Mg2Ge2N3Cl3 in R3, +3.6% biaxial strain in the (10-10) plane | LDA (remark: doubtful) | directionally averaged hole effective mass (harmonic mean): 0.862 m₀
defect chalcopyrite CdGa2Te4 in I-4, +2% biaxial strain in the (100) plane | PBEsol | directionally averaged hole effective mass (harmonic mean): 0.190 m₀ | strain energy E_s: 3.357 meV atom⁻¹ | average of the two in-plane principal stresses (tension taken as positive): 0.883 GPa
Al3AsP2 in P3m1 | PBEsol+D3(BJ) | directionally averaged hole effective mass (harmonic mean): 0.314 m₀
trigonal Mg4GeSiO8 in P3m1 | PBEsol | directionally averaged hole effective mass (harmonic mean): 3.572 m₀
cubic PbHfSr2O6 in Fm-3m, at 4.5 GPa | r²SCAN (remark: doubtful) | directionally averaged hole effective mass (harmonic mean): 1.233 m₀
cubic barium titanium oxide, -4.5% biaxial strain in the (001) plane | PBE (remark: doubtful) | directionally averaged hole effective mass (harmonic mean): 1.171 m₀
Ruddlesden-Popper ZrSr2O4 in I4/mmm, +1.6% biaxial strain in the (001) plane | PBE | directionally averaged hole effective mass (harmonic mean): 1.556 m₀ | strain energy E_s: 5.452 meV atom⁻¹ | average of the two in-plane principal stresses (tension taken as positive): 3.494 GPa
Ba3SrTa2O9 in P-3m1, +2% biaxial strain in the (11-20) plane, other dimensions held | PBEsol | directionally averaged hole effective mass (harmonic mean): 1.753 m₀ | strain energy E_s: 7.825 meV atom⁻¹ | average of the two in-plane principal stresses (tension taken as positive): 4.079 GPa
Ge3N4 in P31c | LDA (remark: doubtful) | directionally averaged hole effective mass (harmonic mean): 1.348 m₀
CsLiTaNbO6 in R3m | r²SCAN | directionally averaged hole effective mass (harmonic mean): 1.753 m₀
Sr3Hf2SnO9 in P4/mmm | r²SCAN | directionally averaged hole effective mass (harmonic mean): 1.330 m₀
monoclinic ZrHfSrBaO6 in P2/m | PBE | directionally averaged hole effective mass (harmonic mean): 1.280 m₀
trigonal ZnCdSSe in P3m1, -2% biaxial strain in the (0001) plane | PBEsol | directionally averaged hole effective mass (harmonic mean): 0.228 m₀ | strain energy E_s: 6.469 meV atom⁻¹ | average of the two in-plane principal stresses (tension taken as positive): -2.085 GPa
monoclinic InSc3N4 in P2_1/m, +1.5% uniaxial strain along [100] | r²SCAN | directionally averaged hole effective mass (harmonic mean): 0.644 m₀ | strain energy E_s: 2.614 meV atom⁻¹ | applied uniaxial stress (σ > 0 for tension): 4.985 GPa
InGa3P4 in R3m, +1.2% uniaxial strain along [1-100] | PBE | directionally averaged hole effective mass (harmonic mean): 0.198 m₀ | strain energy E_s: 1.043 meV atom⁻¹ | applied uniaxial stress (σ > 0 for tension): 1.341 GPa
tetragonal Pb2KCsCl6 in P4/mmm | PBEsol | directionally averaged hole effective mass (harmonic mean): 0.177 m₀
Zn3InAlO6 in R3m | PBEsol (remark: doubtful: the gap is so narrow that the bands may be inverted) | directionally averaged hole effective mass (harmonic mean): 0.533 m₀
orthorhombic Ti2SrCaO6 in Amm2, -3% biaxial strain in the (001) plane | PBE (remark: doubtful) | directionally averaged hole effective mass (harmonic mean): 1.354 m₀
rhombohedral WGa3Al3O12 in R3 | revTPSS | directionally averaged hole effective mass (harmonic mean): 2.174 m₀
α-lithium metaaluminate in R-3m, -0.75% biaxial strain in the (0001) plane | PBEsol | directionally averaged hole effective mass (harmonic mean): 1.696 m₀ | strain energy E_s: 1.630 meV atom⁻¹ | average of the two in-plane principal stresses (tension taken as positive): -3.834 GPa
orthorhombic Ti2LaKO6 in Amm2 | PBE (remark: doubtful) | directionally averaged hole effective mass (harmonic mean): 1.293 m₀
rhombohedral Al2GaLuO6 in R3, +2.4% biaxial strain in the (10-10) plane | PBE (remark: doubtful) | directionally averaged hole effective mass (harmonic mean): 2.696 m₀ | strain energy E_s: 10.46 meV atom⁻¹
monoclinic Y2GeSiO7 in Cm, -1.5% uniaxial strain along [001] | PBE (remark: doubtful) | directionally averaged hole effective mass (harmonic mean): 2.748 m₀
orthorhombic Ti3HfO8 in C222 | LDA (remark: doubtful) | directionally averaged hole effective mass (harmonic mean): 2.307 m₀